First-principles data

compound; system; method; remark; result
amorphous In-Ga-Zn oxide (In:Ga:Zn = 3:1:2); O atom (neighbours Zn at 2.02 Å (which has 4 O), In at 2.10 Å (5 O), In at 2.17 Å (5 O), Zn at 2.39 Å (5 O)), defect-free, quenched sample 5; r2SCAN; "not checked against measurements; a learned potential made the glass"; O 1s XPS binding energy shift (initial-state approximation) referenced to the mean of all O sites in the defect-free film -0.31 eV
non-crystalline InGaZnO₄; "O atom (bonded to 1 In, 1 Ga and 1 Zn; 2.57 Å from the defect) at an O vacancy holding two H (charge +2; as one H on metal and a hydroxyl; the missing O was bonded to 2 Ga and 1 Zn; nearest metals Ga at 1.8 Å, Ga at 1.9 Å, Zn at 2.5 Å, Zn at 3.9 Å and Ga at 3.9 Å)"; r2SCAN; "not checked against measurements; a learned potential made the glass; without the cell's charged background, about 0.2 eV higher per unit of positive charge; with the core hole its sign may differ"; "O 1s XPS binding energy shift (initial-state approximation) referenced to the mean of all O sites in the defect-free film 0.12 eV; O 1s binding energy shift in the initial-state approximation, relative to the same atom without the defect 0.30 eV"
amorphous In-Ga-Zn oxide (In:Ga:Zn = 3:1:1); "O atom (bonded to 2 In, 1 Ga and 1 Zn; 2.90 Å from the defect) at an O vacancy (charge +2; the missing O was bonded to 2 In, 1 Ga and 1 Zn; nearest metals Zn at 2.1 Å, In at 2.4 Å, Ga at 2.5 Å, In at 2.7 Å and Zn at 3.3 Å)"; r2SCAN; "not checked against measurements; a learned potential made the glass; includes a lasting rearrangement of the glass; without the cell's charged background, about 0.2 eV higher per unit of positive charge; with the core hole its sign may differ"; "O 1s XPS binding energy shift (initial-state approximation) referenced to the mean of all O sites in the defect-free film 0.02 eV; O 1s binding energy shift in the initial-state approximation, relative to the same atom without the defect 0.07 eV"
amorphous InGaZnO_x (In/Ga/Zn molar ratio 1/1/4); "O atom (bonded to 4 Zn; 3.21 Å from the defect) at interstitial H (charge -1; as a hydroxyl; nearest metals Ga at 2.4 Å, Zn at 2.5 Å, Zn at 2.6 Å, Ga at 2.8 Å and Ga at 3.0 Å)"; r2SCAN; "not checked against measurements; a learned potential made the glass; it may ionize in a larger cell; metals trap two of the electrons, and in HSE06 such forms are almost never as stable as charge +1; without the cell's charged background, about 0.2 eV higher per unit of positive charge; with the core hole its sign may differ"; "O 1s XPS binding energy shift (initial-state approximation) referenced to the mean of all O sites in the defect-free film -0.03 eV; O 1s binding energy shift in the initial-state approximation, relative to the same atom without the defect -0.05 eV"
amorphous In-Ga-Zn oxide (In:Ga:Zn = 3:2:1); "O atom (bonded to 4 In; 3.18 Å from the defect) at interstitial H (charge +1; as a hydroxyl; nearest metals In at 2.4 Å, In at 2.6 Å, Ga at 2.6 Å, Ga at 2.6 Å and Zn at 2.7 Å)"; r2SCAN; "not checked against measurements; a learned potential made the glass; without the cell's charged background, about 0.2 eV higher per unit of positive charge; with the core hole its sign may differ"; "O 1s XPS binding energy shift (initial-state approximation) referenced to the mean of all O sites in the defect-free film -0.31 eV; O 1s binding energy shift in the initial-state approximation, relative to the same atom without the defect -0.01 eV"
amorphous In-Ga-Zn oxide (In:Ga:Zn = 10:1:1); "O atom (bonded to 2 In and 1 Ga; 3.04 Å from the defect) at interstitial H (charge -1; as H on metal; nearest metals In at 1.9 Å, In at 2.3 Å, In at 2.9 Å, Ga at 3.1 Å and Ga at 3.4 Å)"; r2SCAN; "not checked against measurements; a learned potential made the glass; usually not the lowest form at this charge; without the cell's charged background, about 0.2 eV higher per unit of positive charge; with the core hole its sign may differ"; "O 1s XPS binding energy shift (initial-state approximation) referenced to the mean of all O sites in the defect-free film 0.08 eV; O 1s binding energy shift in the initial-state approximation, relative to the same atom without the defect -0.07 eV"
amorphous InGaZnO_x (In/Ga/Zn molar ratio 5/1/3); "O atom (bonded to 1 In, 1 Ga and 1 Zn; 3.73 Å from the defect) at interstitial H (charge -1; as a hydroxyl; nearest metals Zn at 2.4 Å, Zn at 2.5 Å, In at 2.5 Å, In at 2.9 Å and In at 3.3 Å)"; r2SCAN; "not checked against measurements; a learned potential made the glass; it may ionize in a larger cell; metals trap two of the electrons, and in HSE06 such forms are almost never as stable as charge +1; includes a lasting rearrangement of the glass; without the cell's charged background, about 0.2 eV higher per unit of positive charge; with the core hole its sign may differ"; "O 1s XPS binding energy shift (initial-state approximation) referenced to the mean of all O sites in the defect-free film 0.49 eV; O 1s binding energy shift in the initial-state approximation, relative to the same atom without the defect -0.19 eV"
amorphous In-Ga-Zn oxide (In:Ga:Zn = 2:1:1); "O atom (bonded to 3 In and 1 Zn; 3.82 Å from the defect) at an O vacancy (charge +2; the missing O was bonded to 1 In and 2 Ga; nearest metals In at 2.0 Å, Ga at 2.6 Å, Ga at 2.7 Å, Zn at 3.1 Å and Zn at 3.3 Å)"; r2SCAN; "not checked against measurements; a learned potential made the glass; without the cell's charged background, about 0.2 eV higher per unit of positive charge; with the core hole its sign may differ"; "O 1s XPS binding energy shift (initial-state approximation) referenced to the mean of all O sites in the defect-free film -0.34 eV; O 1s binding energy shift in the initial-state approximation, relative to the same atom without the defect 0.01 eV"
amorphous In-Ga-Zn oxide (In:Ga:Zn = 1:3:2); O atom (neighbours Ga at 1.86 Å (which has 4 O), Zn at 1.94 Å (4 O), In at 2.14 Å (5 O)), defect-free, quenched sample 5; r2SCAN; "not checked against measurements; a learned potential made the glass"; O 1s XPS binding energy shift (initial-state approximation) referenced to the mean of all O sites in the defect-free film -0.23 eV
amorphous indium-zinc oxide (1:2 In:Zn); "O atom (bonded to 2 In and 1 Zn; to 3 In and 1 Zn without the defect; 3.18 Å from the defect) at an O vacancy holding one H (charge +1; as H on metal; the missing O was bonded to 3 In and 1 Zn; nearest metals Zn at 2.1 Å, In at 2.1 Å, In at 2.6 Å, In at 3.1 Å and In at 3.2 Å)"; r2SCAN; "not checked against measurements; a learned potential made the glass; without the cell's charged background, about 0.2 eV higher per unit of positive charge; with the core hole its sign may differ"; "O 1s XPS binding energy shift (initial-state approximation) referenced to the mean of all O sites in the defect-free film -0.16 eV; O 1s binding energy shift in the initial-state approximation, relative to the same atom without the defect -0.18 eV"
amorphous In-Zn oxide (In:Zn = 2:1); "O atom (of a hydroxyl; neighbours In at 2.14 Å (which has 6 O), In at 2.17 Å (6 O); H at 0.976 Å; 0.98 Å from the defect) at interstitial H (charge -1; as a hydroxyl; nearest metals In at 2.5 Å, In at 2.8 Å, In at 2.8 Å, In at 3.1 Å and In at 3.4 Å)"; r2SCAN; "not checked against measurements; a learned potential made the glass; metals trap two of the electrons, and in HSE06 such forms are almost never as stable as charge +1; includes a lasting rearrangement of the glass; without the cell's charged background, about 0.2 eV higher per unit of positive charge; with the core hole its sign may differ"; "O 1s XPS binding energy shift (initial-state approximation) referenced to the mean of all O sites in the defect-free film -0.08 eV; O 1s binding energy shift in the initial-state approximation, relative to the same atom without the defect 0.37 eV"
amorphous InGaZnO_x (In/Ga/Zn molar ratio 5/1/6); "O atom (bonded to 2 In and 1 Zn; 2.70 Å from the defect) at an O vacancy holding one H (charge +1; as H on metal; the missing O was bonded to 1 In, 1 Ga and 1 Zn; nearest metals Ga at 1.8 Å, Zn at 2.0 Å, In at 2.5 Å, Zn at 3.3 Å and In at 3.8 Å)"; r2SCAN; "not checked against measurements; a learned potential made the glass; without the cell's charged background, about 0.2 eV higher per unit of positive charge; with the core hole its sign may differ"; "O 1s XPS binding energy shift (initial-state approximation) referenced to the mean of all O sites in the defect-free film -0.23 eV; O 1s binding energy shift in the initial-state approximation, relative to the same atom without the defect 0.01 eV"